DFT results

Q: What does LDA give for monoclinic Pd3Ag2Cu2 (C2/m)?
A: The volume is 13.8 A^3/atom.

Q: What does r²SCAN+D3(BJ) give for face-centered cubic argon?
A: The volume is 37.1 A^3/atom.